r2SCAN+rVV10 gives a two-dimensional crystal of ordered W<sub>0.5</sub>Mo<sub>0.5</sub>S<sub>2</sub> in Cm (2 layers) (remark: doubtful) a CBM depth below vacuum of 4.2 eV.
PBEsol predicts that the (11-20) surface of InBP2 in R3m (7.3 Å film) has a CBM depth below vacuum of 4.5 eV.
PBE predicts that B4 MgO(10-10) surface (14.3 Å film) has a CBM depth below vacuum of 2.5 eV. As measured, MgO (Fm-3m) has an electron affinity of 0.85 eV.
r2SCAN predicts that B1 ScN(001) surface (8.9 Å film) has a CBM depth below vacuum of 3.2 eV.
HSE06 gives the (001) surface of CdAs in Pbca (8.0 Å film) a CBM depth below vacuum of 3.6 eV.
LDA predicts that w-InN(10-10) surface (12.2 Å film) has a CBM depth below vacuum of 5.3 eV. Experiment gives InN (P63mc) an electron affinity of 5.8 eV.
vdW-DF-cx predicts that CdSb(100) surface in Pbca (12.8 Å film) has a CBM depth below vacuum of 3.9 eV.
LDA predicts that SnS(010) surface in Pnma (8.0 Å film) has a CBM depth below vacuum of 4.3 eV. Measurements on SnS (Pnma) find an electron affinity of 3.65 eV (single crystal, 300 K, XPS and IPES).
r2SCAN+rVV10 predicts that a two-dimensional crystal of ordered SnS<sub>1.75</sub>Se<sub>0.25</sub> in Cm (2 layers) (remark: doubtful) has a CBM depth below vacuum of 5.3 eV.
r2SCAN+D3(BJ) predicts that the (100) surface of BaCdPF in P4/nmm (10.9 Å film) has a CBM depth below vacuum of 2.5 eV.
PBE gives the (11-20) surface of Cd2ZnS2Se in P3m1 (6.2 Å film) a CBM depth below vacuum of 4.1 eV.
HSE06@PBE predicts that CdZn<sub>2</sub>S<sub>3</sub>(100) surface in I-4m2 (3.9 Å film) has a CBM depth below vacuum of 3.3 eV.
PBE predicts that Li<sub>3</sub>Bi(10-11) surface in P6<sub>3</sub>/mmc (11.2 Å film) has a CBM depth below vacuum of 2.6 eV.
PBE0@PBE gives a two-dimensional crystal of ordered Hf<sub>0.5</sub>Zr<sub>0.5</sub>S<sub>2</sub> in C2/m (2 layers) a CBM depth below vacuum of 4.6 eV.
PBE predicts that sphalerite-type CdTe(110) surface (6.9 Å film) has a CBM depth below vacuum of 3.5 eV. When CdTe (zinc blende, F-43m) is measured, the electron affinity is 4.3 eV.
LDA predicts that a two-dimensional crystal of NiClBr in R3m (1 layer) (remark: doubtful) has a CBM depth below vacuum of 5.2 eV.
PBEsol predicts that ordered Ge<sub>0.5</sub>Si<sub>0.5</sub>O<sub>2</sub>(100) surface in Pmn2<sub>1</sub> (7.0 Å film) has a CBM depth below vacuum of 5.9 eV.
PBE gives ordered Ge<sub>0.5</sub>SiSn<sub>0.5</sub>C(010) surface in Cm (6.9 Å film) a CBM depth below vacuum of 4.4 eV.
HSE06@PBE predicts that a two-dimensional crystal of SnPtS<sub>2</sub>Se<sub>2</sub> in P2/m (1 layer) has a CBM depth below vacuum of 4.5 eV.
vdW-DF-cx predicts that a two-dimensional crystal of WSSe in R3m (3 layers) (remark: doubtful) has a CBM depth below vacuum of 3.4 eV.
r2SCAN gives diamond-cubic Ge(111) surface in Fd-3m (16.6 Å film, hydrogen-capped) a CBM depth below vacuum of 4.1 eV.
HSE06 gives the (11-20) surface of Al2AsSb in R3m (8.5 Å film) a CBM depth below vacuum of 3.9 eV.
PBEsol gives ordered Si<sub>0.5</sub>Ge<sub>0.5</sub>(100) surface in I-4m2 (7.8 Å film, hydrogen-capped) a CBM depth below vacuum of 3.5 eV.
LDA gives a two-dimensional crystal of Hf<sub>2</sub>ZrS<sub>6</sub> in R-3 (2 layers) a CBM depth below vacuum of 5.5 eV.
LDA predicts that scheelite-type CaZnF<sub>4</sub>(001) surface (8.2 Å film) has a CBM depth below vacuum of 3.1 eV.
optB88-vdW predicts that the (11-20) surface of CdSnSb2 in P3m1 (4.6 Å film) has a CBM depth below vacuum of 4.2 eV.
PBE gives a two-dimensional crystal of ordered Al<sub>0.75</sub>Ga<sub>0.25</sub>N a CBM depth below vacuum of 2.5 eV.
LDA predicts that a two-dimensional crystal of Hf<sub>3</sub>SeS<sub>4</sub>Te (remark: doubtful) has a CBM depth below vacuum of 5.2 eV.
MS2 predicts that a S<sub>Se</sub><sup>×</sup> center (site 1 of 2) in a sheet of Hf<sub>3</sub>S<sub>4</sub>Se<sub>2</sub> (27-atom cell) has a CBM depth below vacuum of 5.1 eV.
r2SCAN predicts that wurtzite CdSe(10-10) surface (7.4 Å film) has a CBM depth below vacuum of 4.2 eV. In experiments on CdSe (wurtzite, P63mc), the electron affinity is 4.95 eV (300 K).
PBE gives the (100) surface of GaAlP2 in Pmn21 (5.8 Å film) a CBM depth below vacuum of 4.4 eV.
LDA predicts that InSc<sub>2</sub>N<sub>3</sub>(001) surface in Immm (9.6 Å film) has a CBM depth below vacuum of 3.5 eV.